Calculated properties

When orthorhombic Al2 In1 Pd1 Rh2 Zr3 (Amm2, #38) is calculated with HSE06, the density of electronic states g(E) within roughly 0.4 eV on either side of the Fermi level is 0.363 states/eV per atom and the max. Γ phonon freq. (computed cell) is 333.9 cm⁻¹.

We ran AM05 on monoclinic C2 Ge5 P1 Si6 Sn2 (Cm, #8) (middle pair) and found that its density of electronic states g(E) within roughly 0.4 eV on either side of the Fermi level is 0.156 states/eV per atom.

When neutral aluminum on the yttrium site in tetragonal Al1 Sc2 Y1 (P4/mmm, #123) (32-atom cell) is calculated with HISS, the density of electronic states g(E) within roughly 0.4 eV on either side of the Fermi level is 0.907 states/eV per atom.

We ran HSE06 on a zinc substitutional on germanium in hexagonal Ge3 Y5 (P6<sub>3</sub>/mcm, #193) (1 in 12) and found that its density of electronic states g(E) within roughly 0.4 eV on either side of the Fermi level is 0.435 states/eV per atom.

When a neutral vacant magnesium site (site 2 of 4) in hexagonal Mg3 Pd1 (P6<sub>3</sub>cm, #185) (24-atom cell) is calculated with r2SCAN+SOC, the density of electronic states g(E) within roughly 0.4 eV on either side of the Fermi level is 0.419 states/eV per atom.

When trigonal Au1 In2 Ni2 (P3m1, #156) is calculated with r2SCAN+SOC, the density of electronic states g(E) within roughly 0.4 eV on either side of the Fermi level is 0.540 states/eV per atom.

We ran WC on a zinc substitutional on iron (13-fold site) in cubic Al8 Fe5 (I-43m, #217) (1 in 10) and found that its density of electronic states g(E) within roughly 0.4 eV on either side of the Fermi level is 0.565 states/eV per atom, its spin polarization near the Fermi level is -44.47 %, its total magnetic moment per cell is 11.27 μB and its maximum site-projected spin moment is 1.772 μB.

When a bismuth substitutional on niobium in monoclinic Nb1 Se4 (C2/c, #15) (1 in 6) is calculated with MVS, the density of electronic states g(E) within roughly 0.4 eV on either side of the Fermi level is 0.227 states/eV per atom.

We ran HSE06 on a zirconium substitutional on tantalum in D022 tantalum trialuminide (1 in 9) and found that its density of electronic states g(E) within roughly 0.4 eV on either side of the Fermi level is 0.152 states/eV per atom.

We ran HSE06 on Br substituting for O in cubic perovskite BaMoO3 (Pm-3m) (1 in 24) (remark: doubtful: the cell isn't fully relaxed) and found that its density of electronic states g(E) within roughly 0.4 eV on either side of the Fermi level is 0.322 states/eV per atom.

We ran GGA-PBEsol on neutral interstitial oxygen in cubic In3 Na1 (Pm-3m, #221) (32-atom cell) and found that its density of electronic states g(E) within roughly 0.4 eV on either side of the Fermi level is 0.391 states/eV per atom.

We ran r2SCAN+SOC on neutral interstitial helium in tetragonal Bi2 Cu1 Pd9 (P4/mmm, #123) (24-atom cell) and found that its density of electronic states g(E) within roughly 0.4 eV on either side of the Fermi level is 0.547 states/eV per atom.

We ran GGA-PBEsol on K substituting for La in LaYIn6 (P4/mmm) (1 in 4) and found that its density of electronic states g(E) within roughly 0.4 eV on either side of the Fermi level is 0.473 states/eV per atom.

We ran r²SCAN on CoNi2Au6Ga6 (R3) and found that its density of electronic states g(E) within roughly 0.4 eV on either side of the Fermi level is 0.466 states/eV per atom and its mixing energy relative to CoAu<sub>2</sub>Ga<sub>2</sub> and NiAu<sub>2</sub>Ga<sub>2</sub> in the P3m1 structure is 13.21 meV/atom.

When a bismuth substitutional on tin in D019 Ni<sub>3</sub>Sn (1 in 6) is calculated with HSE06 (remark: doubtful: the average over energy may be far from the value at the Fermi level itself, and can even change the other way), the density of electronic states g(E) within roughly 0.4 eV on either side of the Fermi level is 0.414 states/eV per atom.

When Mg2Hf3ZrIn2 (Fmmm) is calculated with HSE06, the density of electronic states g(E) within roughly 0.4 eV on either side of the Fermi level is 0.652 states/eV per atom and the mixing energy relative to MgZr<sub>2</sub>In and MgHf<sub>2</sub>In in the P4/mmm structure is -3.081 meV/atom.